DFT results

Task: estimate the HSE06-D3(BJ)//r2SCAN+rVV10 result for the etch step (*Ge)2SiCl2 + Cl2(g) → (*Ge)SiCl3 + *GeCl (Cl2 breaking the Si-Ge back bond; once the site has reacted with 1 Cl2) on Si0.5Ge0.5(100)-(2×1), with one Cl on each dimer atom (at the Si that starts bonded to Cl at 2.03, Cl at 2.09, Ge at 2.37 and Ge at 2.43 Å, whose 2.43 Å bond breaks, 1.22 nm² cell) (remark: includes the strain of a crowded layer; its k-points omit Γ, so the gap may be too wide; one random arrangement of the alloy).
Answer: theoretical gap of the thin slab with its surface states (before the step) 1.89 eV, highest occupied level of the slab (before the step, relative to vacuum) -6.58 eV, lowest unoccupied level of the slab (before the step, relative to vacuum) -4.69 eV, theoretical gap of the thin slab with its surface states (at the transition state) 1.66 eV and theoretical gap of the thin slab with its surface states (with the products adsorbed) 1.98 eV

Task: estimate the HSE06-D3(BJ)//r2SCAN+rVV10 result for the etch step *NH + HCl(g) → Cl (on 1 Ga) + *NH-H (HCl splitting its H-Cl bond; once the site has reacted with 1 HCl) on bare GaN(10-10) (0.99 nm² cell).
Answer: theoretical gap of the thin slab with its surface states (before the step) 2.89 eV, highest occupied level of the slab (before the step, relative to vacuum) -6.82 eV, lowest unoccupied level of the slab (before the step, relative to vacuum) -3.93 eV, theoretical gap of the thin slab with its surface states (after the step, with any gaseous product gone) 2.95 eV, highest occupied level of the slab (after the step, with any gaseous product gone, relative to vacuum) -7.19 eV and lowest unoccupied level of the slab (after the step, with any gaseous product gone, relative to vacuum) -4.23 eV